DFT results

Q: What does LDA give for wurtzite CdO (space group P6_3mc) (remark: doubtful: it includes the strain energy of another functional's geometry)?
A: The heat of formation is -1.16 eV per atom.
Experiment gives CdO (fcc, Fm-3m) a formation enthalpy of -258.2 kJ/mol (298 K).

Q: What does r²SCAN give for orthorhombic TaHfN (space group Cmmm)?
A: The heat of formation is -1.11 eV per atom.